With PBEsol, we obtain for the band of the bend of OH bonded to Si (mixed with the Si-O stretch of OH bonded to Si; the lower in wavenumber of 2 such; 3 modes per cell) at the reacting site before the step O-H* + Si(nPr)Cl3 → O-SiCl3* + C3H8 on OH-terminated α-cristobalite SiO<sub>2</sub>(101) with 4.9 single Si-OH groups per nm² (1.6 nm² cell) (remark: such values missed their lab check in r2SCAN+rVV10) an intensity-weighted mean harmonic frequency of 911 1/cm. Calculations on the band of the antisymmetric N-H stretch of hydrogen-bonded NH2 bonded to Si (the lower in wavenumber of 2 such; 3 modes per cell) at the reacting site after the step N-MoF5* + N2H4 → N-MoF4(NHNH2)* + HF (earlier: MoF6 binds at N-H and loses F as HF; one surface proton had also moved) on β-Si3N4(0001) with 6.0 NH2 and 6.0 NH per nm² (1.5 nm² cell) with rev-vdW-DF2 (remark: such values missed their lab check in r2SCAN+rVV10; the product may have lower forms) yield an intensity-weighted mean harmonic frequency of 3452 1/cm. Calculations on the complex formed by a carbon-on-oxygen substitution and a hydrogen interstitial defect in α-Al<sub>2</sub>O<sub>3</sub> (R-3c) (charge +1, C1 symmetry, local vibrational mode: the 3rd highest of 3, a bend or wag of H across its bond to C) with HSE06 at r²SCAN's lattice yield a harmonic vibrational frequency of 1139 1/cm. With rev-vdW-DF2, we obtain for the band of the antisymmetric Si-H stretch of SiH3 bonded to Ge (2 modes per cell) at the reacting site after the step SiH3CH3(g) → SiH3* + CH3* (at the two atoms of one dimer (bare Ge and bare Ge)) on otherwise H-covered Si(001)-2×1 (2.4 nm² cell) (remark: the product may have lower forms) an intensity-weighted mean harmonic frequency of 2145 1/cm. With PBEsol, we obtain for the band of the rock of CH2 bonded to C and S (mixed with the rock of CH3 bonded to C; one mode per cell) at the reacting site after the step EtSH → SEt* + H* (EtSH dissociates at a bond to H) on clean Co(0001) (0.8 nm² cell) (remark: such values missed their lab check in r2SCAN+rVV10; the product may have lower forms) a harmonic frequency of 727 1/cm. With r²SCAN, we obtain for the complex formed by a carbon self-interstitial and an oxygen interstitial defect in 4H-SiC (P6<sub>3</sub>mc) (4H polytype, charge 0, C1 symmetry, local vibrational mode: the 3rd highest of 6, shared by the defect's C and O) a harmonic vibrational frequency of 1020 1/cm, a harmonic frequency with ¹³C substituted for ¹²C at the defect C atom of 1016 1/cm, a harmonic vibrational frequency with ¹⁸O substituted for ¹⁶O at the defect O atom of 993 1/cm and an ω<sub>harm</sub> (one ¹²C → ¹³C, 1.48 Å from defect O) of 1012 1/cm. Calculations on gaseous NbOBr2⁻ (triplet, anion of: dibromooxoniobium) with ωB97X-D3(BJ) yield an ω_1 (harmonic, 6 modes in ascending order) of 59 1/cm, an ω_2 (harmonic, 6 modes in ascending order) of 99 1/cm, an ω_3 (harmonic, 6 modes in ascending order) of 154 1/cm, an ω_4 (harmonic, 6 modes in ascending order) of 209 1/cm, an ω_5 (harmonic, 6 modes in ascending order) of 282 1/cm and an ω_6 (harmonic, 6 modes in ascending order) of 992 1/cm. With PBEsol at r²SCAN's lattice, we obtain for the complex formed by a nitrogen-on-oxygen substitution and a sodium-on-magnesium substitution in rocksalt MgO (charge +3, C1 symmetry, local vibrational mode: the 2nd highest of 3, an asymmetric O-N-O stretch) (remark: its lab check passed, but had no case like this) a harmonic vibrational frequency of 847 1/cm. Calculations on gaseous TiHF (name: fluorohydridotitanium) with ωB97X-D3(BJ) yield an ω_1 (harmonic, 3 modes in ascending order) of 361 1/cm, an ω_2 (harmonic, 3 modes in ascending order) of 682 1/cm and an ω_3 (harmonic, 3 modes in ascending order) of 1620 1/cm. Calculations on the band of the rock of CH3 bonded to Si (the highest in wavenumber of 3 such; 3 modes per cell) at the reacting site after the step N-H* + SiMe3(NMe2) → N-SiMe3* + HNMe2 on AlN(10-10) with 1 ML NH<sub>2</sub> atop surface Al and 1 ML H atop surface N (one per site) (0.9 nm² cell) with r²SCAN+rVV10 (remark: the product may have lower forms) yield an intensity-weighted mean harmonic frequency of 838 1/cm and a harmonic wavenumber ν̃ of the deuterated analogue (D instead of H) of 710 1/cm. With r²SCAN, we obtain for the complex formed by a tin-on-hafnium substitution and a nitrogen interstitial defect in monoclinic HfO<sub>2</sub> (P2<sub>1</sub>/c) (charge +3, C1 symmetry, local vibrational mode: the highest of 2) (remark: its lab check passed, but had no case like this; the structure may be metastable in r2SCAN) a harmonic vibrational frequency of 1036 1/cm, an ω<sub>harm</sub> (96-site cell, 1 k-point) of 1038 1/cm and a harmonic frequency ω with nitrogen-15 substituted for the defect's nitrogen-14 atom of 1011 1/cm. Calculations on the band of the antisymmetric N-C stretch of CH3 bonded to N (mixed with the rock of CH3 bonded to N; skeletal bend at Ru bonded to N and 9 Ru; one mode per cell) at the reacting site before the step NMe2* + H* → HNMe2 (earlier: HNMe2 dissociates at a bond to H) on clean Ru(0001) (1.0 nm² cell) with rev-vdW-DF2 (remark: such values missed their lab check in r2SCAN+rVV10) yield a harmonic frequency of 1110 1/cm. With PBEsol at r²SCAN's lattice, we obtain for the complex formed by a sodium-on-copper substitution and a hydrogen interstitial defect in cuprite Cu<sub>2</sub>O (charge 0, C1 but nearly Cs symmetry, local vibrational mode: the 3rd highest of 3) a harmonic vibrational frequency of 768 1/cm. Calculations on a nitrogen interstitial defect in bixbyite In<sub>2</sub>O<sub>3</sub> (charge +1, C1 symmetry, local vibrational mode: the only one, mainly a stretch of O-N) with r²SCAN (remark: its lab check passed, but had no case like this) yield a harmonic vibrational frequency of 1458 1/cm, a harmonic frequency ω with nitrogen-15 substituted for the defect's nitrogen-14 atom of 1432 1/cm and an ω<sub>harm</sub> (¹⁶O→¹⁸O, one O at 1.25 Å from defect N) of 1420 1/cm. Calculations on the band of the symmetric C-H stretch of CH3 bonded to N (the lower in wavenumber of 2 such; 2 modes per cell) at the reacting site after the step Ge-H* + Hf(NEtMe)4 → Ge-Hf(NEtMe)3* + HNEtMe on H-passivated Ge(100)-2×1 surface made up of H–Ge–Ge–H dimers (1.3 nm² cell) with rev-vdW-DF2 (remark: the product may have lower forms) yield an intensity-weighted mean harmonic frequency of 2834 1/cm. With ωB97X-D3(BJ), we obtain for gaseous RuO3⁻ (doublet, anion of: ruthenium trioxide) an ω_1 (harmonic, 6 modes in ascending order) of 99 1/cm, an ω_2 (harmonic, 6 modes in ascending order) of 190 1/cm, an ω_3 (harmonic, 6 modes in ascending order) of 317 1/cm, an ω_4 (harmonic, 6 modes in ascending order) of 746 1/cm, an ω_5 (harmonic, 6 modes in ascending order) of 937 1/cm and an ω_6 (harmonic, 6 modes in ascending order) of 973 1/cm. Calculations on the complex formed by a nitrogen-on-oxygen substitution and zinc on the gallium site in InGaZnO<sub>4</sub> (P2/m) (Ga and Zn ordered in rows, charge +3, C1 symmetry, local vibrational mode: the 3rd highest of 3, mostly of atoms other than the defect's N) with RPBE at r²SCAN's lattice (remark: its lab check passed, but had no case like this; may lie within the host's longitudinal optical band) yield a harmonic vibrational frequency of 713 1/cm.